First-principles data

hybrid DFT (HSE06) run on In2Au2Sn3 [I4mm], Hg substituting for In (12-fold site), 1 in 10 finished: substitution energy = 0.04 eV
DFT (r2SCAN) run on hexagonal Al1 C2 Mo1 Ti2 [No. 186], substitutional Ga impurity at the Al site (GaAl), 1-in-8 replacement finished: substitution energy = 0.00 eV
PET-OMat-S (machine-learned potential) run on orthorhombic Cu2 S2 Se2 Si1 Zn1 [No. 42], substitutional Ga impurity at the Si site (GaSi), 1-in-4 replacement finished: substitution energy = -0.42 eV
PET-OMat-S (machine-learned potential) run on orthorhombic Au1 Ba2 Pd4 Sn3 [No. 21], substitutional Al impurity at the Sn site (AlSn) (5-fold site), 1-in-9 replacement finished: substitution energy = -0.07 eV